DFT results

We ran r²SCAN on YSc2CuAl3Ge2 (Amm2, no. 38) and found that its stiffness coefficient c11 is 181 GPa, its stiffness coefficient c12 is 54.5 GPa, its stiffness coefficient c13 is 67.2 GPa, its stiffness coefficient c22 is 174 GPa, its stiffness coefficient c23 is 58.0 GPa and its stiffness coefficient c33 is 155 GPa.
When LaAuZnIn (F-43m) is calculated with r²SCAN, the stiffness coefficient c11 is 105 GPa, the stiffness coefficient c12 is 59.9 GPa and the stiffness coefficient c44 is 22.4 GPa.
When Hf2CS (R3m, no. 160) is calculated with r²SCAN, the stiffness coefficient c11 is 348 GPa, the stiffness coefficient c12 is 86.0 GPa, the stiffness coefficient c13 is 108 GPa, the stiffness coefficient c33 is 359 GPa, the stiffness coefficient c44 is 144 GPa and the stiffness coefficient c14 is -5.3 GPa.
When CaB12H12 (C2/c, no. 15) is calculated with r²SCAN (remark: elastically unstable), the stiffness coefficient c46 is -1.7 GPa.